Computed values

crystal  case  method  remark  ΔE per added molecule (2.25 → 2.63 molecules/nm², ΔE < 0 favorable) [eV]  ΔE per added molecule (2.63 → 3.16 molecules/nm², ΔE < 0 favorable) [eV]
bare Cu(100) substrate  ordered monolayer of the carboxylic acid C11H5F17O2 (R-COOH → RCOO* + ½ H2, R = 1H,1H,2H,2H-perfluorodecyl)  BEEF-vdW on rev-vdW-DF2 geometries  not checked against measurements; a small difference, which magnifies errors  -2.2  -0.6